{"formula": "Cu2SrF6", "sg": "Pmn2_1, #31", "xc": "r²SCAN", "average volume per atom [Å3/atom]": 14.0}
{"formula": "ZrMnO3", "sg": "R-3, #148", "xc": "r2SCAN+U", "average volume per atom [Å3/atom]": 12.3}
{"formula": "Cu5Si3", "sg": "I4/mmm", "xc": "r²SCAN", "average volume per atom [Å3/atom]": 12.1}
{"formula": "SiAsSe", "sg": "P2/m", "xc": "r2SCAN+rVV10", "average volume per atom [Å3/atom]": 24.6}